Computed values

We ran rev-vdW-DF2 on Nb on S's site in free-standing monolayer 2H-WS2 (remark: a lower bound, as the guest's own compounds aren't counted; not checked against measurements) and found that its E$_f$ (q = 0, W-rich, μ_Nb = μ(bcc Nb)) is 3.43 eV and its E$_f$ (q = 0, S-rich, μ_Nb = μ(bcc Nb)) is 4.68 eV.
When P on Se's site beside a vacancy of Se across the layer in free-standing monolayer 2H-WSe$_2$ is calculated with rev-vdW-DF2 (remark: not checked against measurements), the formation energy when neutral (from black P and solid Se) is 3.97 eV.
When Hf_Mo defect in a free-standing 2H-MoS$_2$ monolayer is calculated with hybrid DFT (HSE06) (remark: a lower bound, as the guest's own compounds aren't counted; not checked against measurements), the formation energy of the neutral defect (Mo-rich, Hf from hcp Hf) is -0.07 eV and the formation energy of the neutral defect (S-rich, Hf from hcp Hf) is -2.99 eV.
We ran r²SCAN+rVV10 on a vacancy of N in free-standing monolayer h-BN (remark: not checked against measurements) and found that its E^f[D^0] with N$_2$(g) as the reservoir is 7.95 eV, its formation energy of the neutral defect under B-rich conditions is 5.26 eV and its formation energy of the neutral defect under N-rich conditions is 7.95 eV.
When interstitial Fe inside the layer in free-standing monolayer 1T-SnS2 is calculated with hybrid DFT (HSE06) (remark: the same atoms are lower as another defect; a hybrid suits the metal reservoir poorly; not checked against measurements), the E$_{form}$ (neutral, bcc Fe reference) is 1.39 eV.
We ran r²SCAN+rVV10 on an adatom of H on free-standing puckered monolayer SnS (remark: not checked against measurements) and found that its E^f[D^0] with H$_2$(g) as the reservoir is 1.29 eV.
When substitutional Fe on the Pt site in freestanding 1T-PtSe$_2$ monolayer is calculated with rev-vdW-DF2 (remark: not checked against measurements), the formation energy when neutral (from bcc Fe and fcc Pt) is 0.82 eV.
We ran hybrid DFT (HSE06) on Mg on Mo's site in free-standing monolayer 2H-MoTe2 (remark: not checked against measurements) and found that its ΔH$_f$(q = 0) vs hcp Mg and bcc Mo is 2.31 eV.